Q: What does r²SCAN+rVV10 give for C16H12Cl3FeN2O2 [#2]?
A: The nearest neighbours (H–C) is 1.08 Å, the nearest neighbours (N–C) is 1.28 Å, the nearest neighbours (C–O) is 1.31 Å, the nearest neighbours (C–C) is 1.38 Å, the nearest neighbours (C–Cl) is 1.74 Å and the nearest neighbours (Fe–O) is 1.91 Å.

Task: estimate the r2SCAN result for Cu5PtPd4 [#123].
Answer: states at the Fermi level per eV per atom of its element (Pd 4d) 0.57, states at the Fermi level per eV per atom of its element (Pt 5d) 1.10 and states at the Fermi level per eV per atom of its element (Cu 3d) 0.51

Task: estimate the r2SCAN result for Zn5Pd3Ba2 [#72].
Answer: reflectance (450 nm) 56 %, reflectance (550 nm) 65 %, reflectance (633 nm) 67 % and reflectance (650 nm) 67 %

Q: What does r2SCAN give for W2VNb [#71]?
A: The unscreened plasma energy of free electrons is 7.14 eV, the least unscreened plasma energy over polarisations is 6.68 eV, the lowest plasmon is 15.27 eV, the plasmonic quality −ε1/ε2 at 633 nm is 0.16, the sunlight absorbed by an opaque piece is 34 % and the daylight through a 10 nm film is 19 %.

Q: What does r2SCAN give for InIr2Mg8 [#8]?
A: The absorption of a small sphere in water (400 to 700 nm) is 16 μm²/μm³ and the absorption of a small sphere in water (700 to 1350 nm) is 4.4 μm²/μm³.

Task: estimate the r²SCAN+rVV10 result for KPbBr3 (potassium lead tribromide) [#63].
Answer: nearest neighbours (Pb–Br) 2.98 Å and nearest neighbours (K–Br) 3.24 Å

Q: What does r²SCAN+U give for NiSr2TeO6 [#14]?
A: The Neel temperature is 19 K, the mean field temperature is 40 K, the Curie Weiss temperature is -98 K, the magnon bandwidth is 19 meV and the fastest magnon speed is 11 km/s.
Experimentally, NiSr2TeO6 (monoclinic double perovskite, C2/m) has a Néel temperature of 35 K (powder). Experimentally, NiSr2TeO6 (phase not stated) has a Curie-Weiss temperature of -210 K (nanostructure, nanocrystalline sample, magnetic susceptibility).

Q: What does r2SCAN give for CaAu3Ge2 [C2/m]?
A: The colour CIELAB (L*) is 82, the colour CIELAB (a*) is 0.00, the colour CIELAB (b*) is 3 and the colour CIELAB (C*) is 3.

Q: What does r²SCAN + SOC give for C24H16FeN10Se2 [#2]?
A: The valence spin splitting is 0.00 meV, the valence spin splitting coefficient α is 0.00 eV Å, the conduction spin splitting is 0.00 meV and the conduction spin splitting coefficient α is 0.00 eV Å.

Task: estimate the r2SCAN result for Pd2PrSi [#62].
Answer: interband ε2 (0.5 eV) 43, interband ε2 (0.75 eV) 35, interband ε2 (1 eV) 33, interband ε2 (1.25 eV) 26, interband ε2 (1.5 eV) 28 and interband ε2 (2 eV) 20

Q: What does r²SCAN+U shifted to the HSE06 gap give for MnMgCaCl6 [#102]?
A: The onset of direct absorption at 1 per μm is 6.25 eV, the theoretical onset above band gap is 0.57 eV, the onset of direct absorption at 10 per μm is 6.45 eV, the direct absorption at 589 nm is 0.00 per μm and the efficiency of an ideal solar cell 0.5 μm thick by direct absorption is 0.0 %.

Task: estimate the r2SCAN result for AlMn6ScGe5 [#187].
Answer: energy of formation -0.29 eV/atom

Task: estimate the r2SCAN result for Au5AgY6 [#65].
Answer: mean Bader basin volume (Y) 15.8 Å³, mean Bader basin volume (Ag) 27.3 Å³ and mean Bader basin volume (Au) 31.1 Å³

Task: estimate the r²SCAN+rVV10 result for Bi2Pd2La [#129].
Answer: states at the Fermi level per eV per atom of its element (La 5d) 0.53, states at the Fermi level per eV per atom of its element (La 4f) 0.12, states at the Fermi level per eV per atom of its element (Pd 4d) 0.25, states at the Fermi level per eV per atom of its element (Bi 6s) 0.037 and states at the Fermi level per eV per atom of its element (Bi 6p) 0.38

Q: What does r2SCAN give for Zn5Ni6Mg [#71]?
A: The permittivity at 633 nm (ε1) is -8.2 and the permittivity at 633 nm (ε2) is 14.

Q: What does r2SCAN give for IrCu6O8Br [#225]?
A: The net moment is 0.00 μB/atom.

Task: estimate the r2SCAN result for Al8Co4Sr [#139].
Answer: permittivity at 633 nm (ε1) 1.5 and permittivity at 633 nm (ε2) 15

Task: estimate the r2SCAN result for AuY2Si [#38].
Answer: mean Bader basin volume (Y) 16.3 Å³, mean Bader basin volume (Au) 32.0 Å³ and mean Bader basin volume (Si) 28.9 Å³

Task: estimate the r2SCAN result for PtFe7N2 [#225].
Answer: volume 11.2 Å³/atom

Q: What does r2SCAN give for CaMgPt2Ge2 [P-3m1]?
A: The interband ε2 (0.5 eV) is 14, the interband ε2 (0.75 eV) is 15, the interband ε2 (1 eV) is 22, the interband ε2 (1.25 eV) is 21, the interband ε2 (1.5 eV) is 13 and the interband ε2 (2 eV) is 8.1.

Q: What does r²SCAN+rVV10 give for Bi2Sc2Ba2P [#139]?
A: The states at the Fermi level is 0.84 per eV per atom.

Q: What does r2SCAN give for Cr2CoRu [Immm] (remark: metallic, and in good metals electrons carry most of the heat)?
A: The bulk over shear modulus is 1.84, the longitudinal sound speed is 5.74 km/s, the transverse sound speed is 3.22 km/s, the mean sound speed is 3.59 km/s, the Debye temperature is 456 K and the minimum lattice thermal conductivity is 1.2 W/(m K).

Task: estimate the r2SCAN result for spinel nickel cobalt sulphide.
Answer: unscreened plasma energy of free electrons 2.73 eV, sunlight absorbed by an opaque piece 50 %, daylight through a 10 nm film 22 % and mean interband ε2 from 800 to 2500 nm 15

Task: estimate the r2SCAN result for Cu2PtPd [#65].
Answer: interband ε2 (0.5 eV) 60, interband ε2 (0.75 eV) 41, interband ε2 (1 eV) 32, interband ε2 (1.25 eV) 24, interband ε2 (1.5 eV) 21 and interband ε2 (2 eV) 15